Calculated properties

DFT-PBE predicts that Pb2HfTiO6 in P4/mmm has a lattice constant a of 4.093 Å, a lattice constant c of 8.086 Å, a density of 9.030 g/cm³, a mean distance to the nearest neighbour of 2.163 Å, a shortest distance from O to its first shell of neighbours of 1.928 Å and a longest distance from O to its first shell of neighbours of 2.115 Å.
DFT-PBE predicts that hexagonal AlTaHfC in P63mc (remark: doubtful) has an energy relative to the P-3m1 order with 0% unlike pairs of -31.12 meV/atom.
DFT-PBEsol predicts that orthorhombic SnPb2SeTe2 in Imm2 has a volume of 30.9 Å³ per atom.
DFT (LDA) gives HgZn2PSb in P4mm (on the lattice of HgZn2PAs) (remark: doubtful) a density of states within about 0.2 eV of the Fermi level of 0.352 states/eV per atom.